Computed values

- 3C-SiC (space group F-43m), Li on Si's site, charge -1, 2 unpaired electrons, no free-carrier scattering, 1e20 defects/cm³: r²SCAN + T-matrix and Boltzmann transport (remark: this method missed its lab check on dopants that give free carriers; the defect's scattering is probably a little low; leaves out scattering by the defect's spin or reorientation; may not be converged in the phonon mesh; rough, as its electronic state depends on the k-points) lattice thermal conductivity at 200 K 354 W/(m K), lattice thermal conductivity at 400 K 189 W/(m K), lattice thermal conductivity at 600 K 133 W/(m K)